Simulation summary

We ran rev-vdW-DF2//r2SCAN+rVV10 on the removal of one surface atom as SiH3(g) on clean p(2×2)-reconstructed Si(100) surface with asymmetric (buckled) dimers after uptake of 13.5 H atoms/nm² (lateral cell area of 1.18 nm²) (remark: not checked against measurements; a rebuilt layer, which a real surface needn't reach; an upper bound) and found that its removal energy (at the easiest site found, with any ligands taken from the surface) is 3.07 eV.
We ran r2SCAN molecular dynamics on one impact of a neutral 25 eV Ar atom on NH$_{2}$- and NH-terminated a-Si$_{3}$N$_{4}$ (rearranged structure) (incident along the normal, aimed at a point 0.1 Å from the highest Si atom, on a line that passes 0.60 Å from H 0.7 Å above the top and 0.66 Å from N at the top, slab at 0 K) (remark: not checked against measurements; a longer run might end differently; one trajectory, not a mean; a learned potential made the glass) and found that its number of the slab's bonds left broken (between the atoms that remain, after relaxing) is 4 and its number of new bonds in the slab (between the atoms that remain, after relaxing) is 5.
We ran PBEsol ΔSCF on r2SCAN+rVV10 geometries on a Cl atom (bonded to Si, and to Ni of the surface) of intact adsorbed Si2Cl6 on pristine (010) facet of Pnma NiSi (smallest lattice constant b) (coverage = 0.89/nm2) (remark: its lab check passed, but had no case like this; the thin slab distorts; the surface is metastable, as it has a lower form; at best metastable, as a reacted form is lower) and found that its core-level Cl 2p3/2 binding energy (from the Fermi level, calibrated to one measured line) is 200.35 eV.
We ran HSE06 on an As$_\text{i}$ center in Al$_{7}$BN$_{8}$ (Cm) (chemically ordered alloy) and found that its distance from the As atom to its nearest neighbour, B (charge -3) is 1.92 Å.